DFT-PBEsol gives the (10-10) facet of TaVC<sub>2</sub> (tantalum vanadium carbide) [R-3m] (3.5-Å-thick slab) a vacuum work function of 4.0 eV.
DFT-r2SCAN predicts that the (100) facet of Fe-Ni compound FeNi<sub>2</sub> [I4/mmm] (3.8-Å-thick slab) has a vacuum work function of 4.0 eV.
DFT-PBEsol gives the (100) facet of NiPdSi<sub>2</sub> (nickel palladium silicide) [Pmn2<sub>1</sub>] (8.5-Å-thick slab) a vacuum work function of 4.8 eV.
DFT-PBE gives the (001) surface of Ti [Fm-3m] (6.2 Å film) a vacuum work function of 3.9 eV. In the lab, Ti (P63/mmc) shows a work function of 4.1 eV (photoelectric).
DFT (LDA) gives the (0001) surface of WSiGe [P3212] (8.9 Å film) a vacuum work function of 4.6 eV.
DFT-PBEsol gives a sheet of Hf<sub>2</sub>Sn<sub>2</sub>SeS<sub>3</sub>Te<sub>4</sub> a vacuum work function of 5.6 eV.
DFT-PBE gives the (110) facet of Fe-Co-Ni compound FeCoNi<sub>2</sub> [Pmm2] (8.1-Å-thick slab) a vacuum work function of 4.9 eV.
DFT-r2SCAN gives a (010) film of PtNiGeSi (~12 Å thick, outermost Pt replaced by Pd) a vacuum work function of 4.3 eV.
DFT-r2SCAN predicts that the (11-20) facet of In-Bi compound In<sub>2</sub>Bi [P-6m2] (5.4-Å-thick slab) has a vacuum work function of 4.0 eV.
DFT (LDA) predicts that a sheet of Ta<sub>3</sub>CrTe<sub>3</sub>Se<sub>5</sub> has a vacuum work function of 5.0 eV.
DFT-PBE gives the (001) facet of pyrite-type copper disulfide (11.5-Å-thick slab) a vacuum work function of 5.0 eV.
DFT-PBEsol predicts that the (110) facet of Ti-Co-Al compound TiCo<sub>2</sub>Al [P4/mmm] (6.2-Å-thick slab) has a vacuum work function of 4.7 eV.
DFT-PBE gives the (100) facet of CuSbS<sub>2</sub> (copper antimony disulfide) [Pmn2<sub>1</sub>] (3.9-Å-thick slab) (remark: doubtful) a vacuum work function of 4.3 eV. In experiments on CuSbS2 (Pnma), the work function is 4.73 eV (thermally treated, after in vacuo surface cleaning, residual Na and oxide, XPS).
r2SCAN+D3(BJ)-ATM gives the (001) facet of B20 ruthenium monosilicide (11.8-Å-thick slab) a vacuum work function of 4.6 eV.
PW91 predicts that the (100) facet of Zr-Cu-In-Bi compound ZrCuInBi [P4/nmm] (6.3-Å-thick slab) has a vacuum work function of 4.1 eV.
DFT-PBE predicts that the (11-20) facet of Ni-Ru compound NiRu [R-3m] (6.6-Å-thick slab) has a vacuum work function of 4.6 eV.
DFT-PBE predicts that the (111) facet of Fe (iron) [Fm-3m] (21.6-Å-thick slab) (remark: doubtful) has a vacuum work function of 4.6 eV. Measurements on Fe (bcc, Im-3m) find a work function of 4.81 eV (single crystal, (111) face, photoemission).
DFT-PBE gives the (100) facet of Y<sub>2</sub>AlSi<sub>2</sub> (yttrium aluminum silicide) [Immm] (12.2-Å-thick slab) a vacuum work function of 3.6 eV.
HSEsol gives the (100) facet of orthorhombic ruthenium ditelluride (13.4-Å-thick slab) a vacuum work function of 5.0 eV.
DFT-r2SCAN predicts that the (0001) facet of 4H hexagonal silver (4.8-Å-thick slab) has a vacuum work function of 4.6 eV. When Ag (Fm-3m) is measured, the work function is 4.3 eV (bulk).
DFT-r2SCAN gives the (110) facet of Ru-Ni-Al compound RuNiAl<sub>2</sub> [P4/mmm] (8.4-Å-thick slab) a vacuum work function of 4.9 eV.
DFT-r2SCAN gives a (110) film of NaYAgIn (about 8 Å thick) a vacuum work function of 3.4 eV.
DFT (LDA) predicts that the (001) facet of AuCd-type MoPt (14.7-Å-thick slab) has a vacuum work function of 5.4 eV.
DFT (LDA) predicts that a bromine substitutional on selenium (next to 3 Bi) in a sheet of Bi<sub>3</sub>SbSe<sub>3</sub>Te<sub>3</sub> (substituted fraction x = 1/6) (remark: doubtful) has a vacuum work function of 4.6 eV.